Simulation summary

At the LDA+U level, AlZnMgY in F-43m, No. 216 (at 1.5 GPa) shows a frequency of the lowest Γ-point optical mode (negative values denote imaginary frequencies) of 143.0 1/cm.